First-principles data

According to mTASK, Y3Pt2Ga4 in No. 12 has a density of states within about 0.2 eV of the Fermi level of 0.252 states/eV per atom.

At the PBEsol level, a (010)-oriented Hg2Zn2STe3 surface in No. 8 (thickness t = 10.8 Å) shows an ionization potential of 5.21 eV.

At the HSE06 level, KRhTe2 in No. 160 shows a mean electron effective mass of 0.25 electron masses.

According to PBEsol, Nb8NiPt3 in No. 12 has a volume of 16.2 Å³ per atom.

According to LDA, NbWV2S5Te3 in No. 6 has a density of states within about 0.4 eV of the Fermi level of 0.652 states/eV per atom, a largest spin moment on one atom of 0.000 μB and a spin polarisation near the Fermi level of -3.65 %.

At the HISS level, a two-dimensional crystal of NiO2 shows an electron affinity of 6.66 eV.

At the AM05 level, Pd3NiSi4 in No. 6 shows a density of states within about 0.4 eV of the Fermi level of 0.297 states/eV per atom.

According to optB88-vdW, a (10-10)-oriented Ca3RhGa3Ge2 surface in No. 189 (thickness t = 17.8 Å) has a density of states within about 0.2 eV of the Fermi level of 0.603 states/eV per atom.

According to r²SCAN+SOC, BaSrZn6In in No. 156 has a volume of 22.1 Å³ per atom.

According to r2SCAN, a neutral barium vacancy defect in Ba2Mg17 in No. 166 (38-atom cell, Ba-rich growth conditions) has a formation energy of 2.90 eV.

At the HISS level, a (100)-oriented CuZn2Al surface in No. 59 (thickness t = 6.4 Å) shows a density of states within about 0.2 eV of the Fermi level of 0.247 states/eV per atom.

According to HSE06, the (110) surface of TiAu2Cu in P4/mmm (6.3 Å film) has a work function of 4.36 eV.